Simulation summary

Formula; Space group; Case; Functional; Remark; Result
Pb3Mg2Se2Te3; Imm2; -; DFT-PBEsol; -; frequency of the lowest Γ-point optical mode (negative values denote imaginary frequencies) -104.9 cm⁻¹
ZrNb4; C2/m, monoclinic; -; PET-OMat-S (machine-learned potential); -; frequency of the lowest Γ-point optical mode (negative values denote imaginary frequencies) 74.68 cm⁻¹
AgCuZnSiSe4; I-4, tetragonal; under biaxial strain of -1% in the (100) plane; DFT-PBEsol; -; frequency of the lowest Γ-point optical mode (negative values denote imaginary frequencies) 42.32 cm⁻¹
Mg3ZnNi2In3; P-62m, hexagonal; -; DFT-PBEsol; -; frequency of the lowest Γ-point optical mode (negative values denote imaginary frequencies) 74.50 cm⁻¹
LaSc2Ga3; P4/mmm; +0.8% biaxial strain in the (001) plane; PET-OMAD-S (machine-learned potential); -; frequency of the lowest Γ-point optical mode (negative values denote imaginary frequencies) 78.99 cm⁻¹
KBa2AsO5; Immm, orthorhombic; -; DFT (r2SCAN); doubtful: two programs disagree under PBEsol; frequency of the lowest Γ-point optical mode (negative values denote imaginary frequencies) -242.6 cm⁻¹
TiMo3; Immm, orthorhombic; -; DFT (r2SCAN); -; frequency of the lowest Γ-point optical mode (negative values denote imaginary frequencies) 184.8 cm⁻¹
BaTaNbO6; Cm; -; DFT-PBEsol; -; "frequency of the lowest Γ-point optical mode (negative values denote imaginary frequencies) 80.81 cm⁻¹; orientationally averaged electronic relative permittivity ε_r,∞ 4.089; long-wavelength index of refraction (isotropic average) 2.022"
NaLi2MoF6; R-3, rhombohedral; +3% strain along the [0001] axis, no transverse cell relaxation; MACE-MPA-0 (machine-learned potential); -; frequency of the lowest Γ-point optical mode (negative values denote imaginary frequencies) 104.5 cm⁻¹
WZrSi2; P2_1/m, monoclinic; -; PET-OMat-S (machine-learned potential); -; frequency of the lowest Γ-point optical mode (negative values denote imaginary frequencies) 111.4 cm⁻¹
titanium arsenide (TiAs); P4/nmm, tetragonal; -; hybrid DFT (HSE06); -; frequency of the lowest Γ-point optical mode (negative values denote imaginary frequencies) 79.72 cm⁻¹
SrRhSn; P4/nmm, tetragonal; uniaxial [110] strain of +3%; DFT (r2SCAN); -; frequency of the lowest Γ-point optical mode (negative values denote imaginary frequencies) 71.84 cm⁻¹
Mg2Cd4TeSSe4; C2/m, monoclinic; -2.25% biaxial (001) strain at constant perpendicular cell length; SevenNet-l3i5 (machine-learned potential); -; frequency of the lowest Γ-point optical mode (negative values denote imaginary frequencies) 43.87 cm⁻¹
Li2Hg2PSb; R3m, rhombohedral; uniaxial [1-100] strain of -1%; DFT-PBEsol; -; frequency of the lowest Γ-point optical mode (negative values denote imaginary frequencies) 28.89 cm⁻¹
AuGaSnS4; I-4, tetragonal; -; DFT-PBEsol; -; frequency of the lowest Γ-point optical mode (negative values denote imaginary frequencies) 25.66 cm⁻¹
ScAsS2; P1, triclinic; -; DFT (r2SCAN); -; "frequency of the lowest Γ-point optical mode (negative values denote imaginary frequencies) 72.05 cm⁻¹; orientationally averaged electronic relative permittivity ε_r,∞ 7.135; long-wavelength index of refraction (isotropic average) 2.671"
Y2NS; R3m, rhombohedral; -; DFT-PBEsol; -; "frequency of the lowest Γ-point optical mode (negative values denote imaginary frequencies) 152.1 cm⁻¹; ab-plane electron-phonon resistivity at 300 K 27.35 micro-ohm cm; phonon-induced electrical resistivity in the c direction at 300 K 131.9 micro-ohm cm; electron-phonon coupling strength λ 0.373; average distance an electron travels between collisions at 300 K 5.119 nm"
ZrPtPd2; Cmcm; -; DFT-PBEsol; -; "frequency of the lowest Γ-point optical mode (negative values denote imaginary frequencies) 100.1 cm⁻¹; electron-phonon coupling strength λ 0.146; average distance an electron travels between collisions at 300 K 27.79 nm"
lanthanum aluminum germanide (LaAlGe); I4_1md, tetragonal; lattice fixed to that of LaNiGe; DFT (r2SCAN); -; frequency of the lowest Γ-point optical mode (negative values denote imaginary frequencies) 96.49 cm⁻¹
Ti2AgZn; I4/mmm; -; DFT-PBEsol; -; frequency of the lowest Γ-point optical mode (negative values denote imaginary frequencies) 148.3 cm⁻¹
Ba2BiNbO6; C2/m, monoclinic; uniaxial [001] strain of -0.8%; DFT (r2SCAN); -; "frequency of the lowest Γ-point optical mode (negative values denote imaginary frequencies) 37.55 cm⁻¹; orientationally averaged electronic relative permittivity ε_r,∞ 5.461; long-wavelength index of refraction (isotropic average) 2.337"
NiCo2Pd; P4mm; -; DFT (r2SCAN); -; frequency of the lowest Γ-point optical mode (negative values denote imaginary frequencies) 122.6 cm⁻¹
ZnHfN2; I41/amd; -; PET-OMAD-S (machine-learned potential); -; frequency of the lowest Γ-point optical mode (negative values denote imaginary frequencies) -95.04 cm⁻¹
Ta2NbSi2C5; P3m1, trigonal; -; DFT (r2SCAN); -; frequency of the lowest Γ-point optical mode (negative values denote imaginary frequencies) 46.81 cm⁻¹